First-principles data

With ωB97M-V/SMD//B3LYP-D4, we obtain for the second intermediate in the aqueous cleavage of the Si-P bond of SiH2(OH)-PH2 (a cluster model of phosphorus-doped silicon) by F⁻ (3 further explicit waters, etchant at 1 mol/L, associative path; at this point: with the bond broken and a new group on the center) an intrinsic atomic orbital charge on the central Si of 1.43 e, an intrinsic atomic orbital charge on the leaving P of -0.61 e and a Si-F Wiberg bond order (new bond) of 0.59.
With ωB97M-V/SMD//B3LYP-D4, we obtain for the SiH(GeH₃)(OH)-GeH₃ cluster model of SiGe at the third transition state of silicon–germanium bond scission by HF₂⁻ in water (3 further explicit waters, etchant at 1 mol/L, associative path; at this point: Si-F forms) an intrinsic atomic orbital charge on the central Si of 1.32 e, an intrinsic atomic orbital charge on the leaving Ge of -0.39 e and a Si-F Wiberg bond order (forming bond) of 0.13.
Calculations on the fourth transition state in the aqueous cleavage of the Si-Si bond of SiH2(OH)-Si(OH)3 (a cluster model of silicon) by HF2⁻ (3 further explicit waters, etchant at 1 mol/L, associative path; at this point: H transfer) with ωB97M-V/SMD//B3LYP-D4 yield an intrinsic atomic orbital charge on the central Si of 1.46 e and an intrinsic atomic orbital charge on the leaving Si of 0.82 e.
Calculations on the third transition state in the aqueous cleavage of the Si-Ge bond of Si(OSiH3)3-GeH3 (a cluster model of SiGe under its native oxide) by OH⁻ (3 further explicit waters, etchant at 1 mol/L, associative path; at this point: H transfer) with ωB97M-V/SMD//B3LYP-D4 yield an intrinsic atomic orbital charge on the central Si of 1.91 e and an intrinsic atomic orbital charge on the leaving Ge of -0.12 e.